Crystal	Functional	Remark	Result
I4mm BaSrTi2O6(100) [perovskite (110)] on Pbam Bi2Al4O9(010)	r²SCAN+rVV10	-	work of separation per unit area 0.43 J/m²; dipole potential step across the interface -0.35 eV
I-42d ZnSnSb2(100) on P-4m2 HgCdTe2(001) [zincblende (100)]	r²SCAN+rVV10	-	work of separation per unit interface area 0.93 J/m²; potential energy step across the interfacial dipole layer -0.33 eV
Pnma Ni2Ge(101) on R-3m CuRhO2(10-14)	r²SCAN+rVV10	this method failed a lab check: work of separation	work of separation per unit area 1.70 J/m²
tetragonal NbAs(001) grown on orthorhombic FeP₂(101)	r²SCAN+rVV10	this method failed a lab check: work of separation	work of separation per unit area 2.70 J/m²
C15 YPt₂(110) grown on cubic Cu₃NbS₄(110)	r²SCAN+rVV10	this method failed a lab check: work of separation	work of separation per unit area 1.52 J/m²
trigonal SiO₂(101̄0) grown on orthorhombic AlInN₂(010) [wurtzite (10-10)]	r²SCAN+rVV10	-	work of separation per unit area 2.37 J/m²; dipole potential step across the interface 0.58 eV
monoclinic NiPS₃(001) grown on trigonal GeO₂(101̄0)	r²SCAN+rVV10	-	work of separation per unit area 0.25 J/m²; shortest film–substrate distance 3.21 Å; dipole potential step across the interface 0.00 eV
Fd-3m C(111) on R-3m KLaS2(0001)	r²SCAN+rVV10	-	work of separation per unit area 0.27 J/m²; shortest film–substrate distance 3.04 Å; dipole potential step across the interface 1.72 eV
tetragonal NbP(001) grown on orthorhombic AlInN₂(010) [wurtzite (10-10)]	r²SCAN+rVV10	this method failed a lab check: work of separation	work of separation per unit area 1.91 J/m²
P-3m1 PtTe2(0001) on F-43m BP(111)B	r²SCAN+rVV10	this method failed a lab check: work of separation	work of separation per unit area 0.67 J/m²
tetragonal CdSnAs₂(100) grown on tetragonal Ga₂Te₅(121)	r²SCAN+rVV10	-	work of separation per unit area 0.51 J/m²
tetragonal NbP(001) grown on monoclinic MgMoO₄(110)	r²SCAN+rVV10	this method failed a lab check: work of separation	work of separation per unit area 0.49 J/m²
tetragonal BaAu₂O₄(112) grown on tetragonal ScVO₄(101)	r²SCAN+rVV10	-	work of separation per unit area 1.29 J/m²; dipole potential step across the interface 0.63 eV
AgMg(110) on LiAlO2(100) (γ-LiAlO2 structure)	r²SCAN+rVV10	this method failed a lab check: a work of adhesion's change between two substrates	interface separation energy 0.74 J/m²; W_adh (upper limit 2 × metal surface energy) 0.74 J/m²; contact angle 109 deg
cubic InAs(100) grown on chalcopyrite MgGeAs₂(001)	r²SCAN+rVV10	-	work of separation per unit interface area 1.76 J/m²; potential energy step across the interfacial dipole layer 0.04 eV
Ag(111) on LiGaO2(100) (β-NaFeO2 structure)	r²SCAN+rVV10	this method failed a lab check: a work of adhesion's change between two substrates	interface separation energy 0.63 J/m²; W_adh (upper limit 2 × metal surface energy) 0.63 J/m²
cubic Cu₃TaS₄(110) grown on cubic Ge(110)	r²SCAN+rVV10	-	work of separation per unit area 0.72 J/m²; dipole potential step across the interface 1.28 eV
Fm-3m YP(100) on Pn-3m SiC2N4(100)	r²SCAN+rVV10	this method failed a lab check: work of separation	work of separation per unit area 0.46 J/m²
tetragonal NbAs(001) grown on tetragonal YSi₂(001)	r²SCAN+rVV10	the work of separation and contact potential missed their lab checks	work of separation per unit area 1.55 J/m²; contact potential difference Φ(NbAs) − Φ(YSi₂) 0.01 eV
tetragonal MgSiAs₂(001) grown on tetragonal InGaAs₂(001) [zincblende (100)], coincidence cell 2	r²SCAN+rVV10	-	work of separation per unit interface area 2.09 J/m²
tetragonal Pd₄Se(100) grown on tetragonal AlGaAs₂(100) [zincblende (110)]	r²SCAN+rVV10	this method failed a lab check: work of separation	work of separation per unit area 2.25 J/m²
4H SiC(0001)A on R3m MoS2(0001)	r²SCAN+rVV10	-	work of separation per unit area 0.75 J/m²; shortest film–substrate distance 1.69 Å; dipole potential step across the interface 0.29 eV
tetragonal Pd₄Se(100) grown on tetragonal InGaP₂(100) [zincblende (110)]	r²SCAN+rVV10	this method failed a lab check: work of separation	work of separation per unit area 2.51 J/m²
monoclinic Y₂MoO₆(100) grown on rhombohedral LaAlO₃(011̄2)	r²SCAN+rVV10	-	work of separation per unit area 1.25 J/m²; dipole potential step across the interface 1.76 eV